- NaAg7Ta8O24 in R3: DFT-r2SCAN computed band gap 2.4 eV
- CuBe3AlO5 in R3m, #160: r²SCAN+U volume 8 Å³ per atom
- PtSnO3 in R-3, #148, temperature: 300, mass of: Pt, mass: 72.6: Boltzmann equation in r²SCAN+rVV10, with Pt's mass set to 72.6 mean lattice thermal conductivity at 300 K by the Boltzmann equation in r2SCAN, with one element's mass changed 21.21 W/(m K), lattice thermal conductivity in its best direction at 300 K by the Boltzmann equation in r2SCAN, with one element's mass changed 30.17 W/(m K), lattice thermal conductivity in its worst direction at 300 K by the Boltzmann equation in r2SCAN, with one element's mass changed 3.27 W/(m K), ratio of the best direction's lattice thermal conductivity to the worst's at 300 K by the Boltzmann equation in r2SCAN, with one element's mass changed 9.22, mean lattice thermal conductivity with one isotope of each element at 300 K by the Boltzmann equation in r2SCAN, with one element's mass changed 21.67 W/(m K), mean width of the phonons, as a share of their frequency, at 300 K by the Boltzmann equation in r2SCAN, with one element's mass changed 1.10 %
- CoNiBe2 in I4/mmm, #139, (112) facet, no spin: DFT-r2SCAN surface energy 3.2 J/m²
- Gd4Ti3O12 in P-1, (-121) surface: DFT-r2SCAN surface energy 1.2 J/m²
- TeSeO4 in P4_2/n, #86: the Bethe-Salpeter equation (on r²SCAN's bands) binding energy of the lowest singlet exciton by the Bethe-Salpeter equation 0.632 eV, height of the first bright exciton above the lowest singlet 380 meV, separation of the lowest singlet from the first that isn't dark 380 meV, height of the lowest singlet exciton above the lowest triplet 268.1 meV
- (NO)F·4HF in Cc, #9, (010) facet: r²SCAN+rVV10 surface energy 0.2 J/m²
- V2B in P4_2/mnm, #136: DFT-r2SCAN formation energy -0.2 eV per atom
- TbAl2Ge2 in P-3m1, #164: DFT-r2SCAN formation energy -0.5 eV per atom
- HfTaCN in P4/mmm, #123: r²SCAN with the coupling to phonons Sommerfeld coefficient γ in r2SCAN 5.75 mJ/(mol K²)
- MnAlSi in I4mm, #107: DFT-r2SCAN density 5.13 g/cm³, cohesive energy 4.12 eV/atom
- CdAlBiTe in R3m, #160, temperature: 600, bands: hse06, carriers: holes, doping: 19: AMSET without the carriers' screening of phonons (r²SCAN's bands fitted to HSE06's, with spin-orbit coupling) Seebeck coefficient with 10¹⁹ holes per cm³ at 600 K by AMSET 183 μV/K, peak power factor with holes at 600 K by AMSET 11.8 μW/(cm K²), peak power factor with holes at 600 K by AMSET along the best axis 14.5 μW/(cm K²), ratio of the best axis's peak power factor with holes at 600 K by AMSET to the worst axis's at that doping 2.3, peak figure of merit with holes at 600 K for an assumed lattice 0.40
- PbBiTe4 in R-3m, #166, temperature: 600, bands: hse06, carriers: holes, doping: 19: AMSET without the carriers' screening of phonons (r²SCAN's bands fitted to HSE06's, with spin-orbit coupling) mobility of holes at 600 K by AMSET 12 cm²/(V s), mobility of holes at 600 K by AMSET along the second-best axis 17 cm²/(V s), share of polar phonons in the pure crystal's scattering of holes at 600 K 84 %, rate at which polar phonons scatter holes in the pure crystal at 600 K 113.3 per ps, mobility with 10¹⁹ holes per cm³ at 600 K by AMSET 11 cm²/(V s), conductivity with 10¹⁹ holes per cm³ at 600 K by AMSET 29 S/cm
- Pb5Bi4Ge2Te13 in P1, #1: r²SCAN+rVV10 net magnetic moment 0.0 μB per atom
- Li3MgNiO2F3 in P2/m, (100) surface: DFT-r2SCAN surface energy 0.6 J/m²
- Sc2ReTc3 in P6_3/mmc, #194, (10-12) facet: DFT-r2SCAN surface energy 2.5 J/m²